Computed values

bare (001)-oriented C54 TiSi2 compared to amorphous SiO2 having 4.1 OH sites per square nanometer, initial uptake of tricarbonyl(trimethylenemethane)ruthenium with no inhibitor, precursor at 10 Pa
functional: transition-state theory on optB88-vdW//r2SCAN+rVV10 (no better than guessing on published processes)
remark: r2SCAN+rVV10 missed its lab check on sticking probabilities; first steps on ideal surfaces, not a film's selectivity; one patch of a glass that a learned potential made; the limits are for a further step that takes 1 s or no time; the reference surface relaxed to a lower form; the slab has a lower form; this approach missed its lab check on selectivity; uptake on TiSi2(001) may be too high
lower limit of log10 of the uptake rate on TiSi2(001) over that on SiO2 (250 °C): 4.7
lower limit of log10 of the uptake rate on TiSi2(001) over that on SiO2 (350 °C): 4.8
upper limit of log10 of the uptake rate on TiSi2(001) over that on SiO2 (250 °C): 6.9
upper limit of log10 of the uptake rate on TiSi2(001) over that on SiO2 (350 °C): 8.7